First-principles data

When TiTa3Co8 (space group P-4m2) (-3% biaxial strain in the (001) plane, other dimensions held) is calculated with PET-OMat-S (machine-learned potential), the E(ε) − E(0) is 37.33 meV per atom and the average of the two in-plane principal stresses (tension taken as positive) is -17.34 GPa. We ran r2SCAN meta-GGA on cubic TiN (space group Fm-3m) (at the lattice parameters of ZrN) (remark: without LO-TO splitting) and found that its highest phonon wavenumber at q = 0 (without LO–TO splitting) is 255 cm⁻¹. When Zn2SSe (space group P3m1) (-1.5% biaxial strain in the (0001) plane) is calculated with DFT (PBE) (remark: without LO-TO splitting), the highest phonon wavenumber at q = 0 (without LO–TO splitting) is 290 cm⁻¹. We ran DFT-LDA on monoclinic MoReSe4 (space group Cm) and found that its formation energy is -0.38 eV per atom.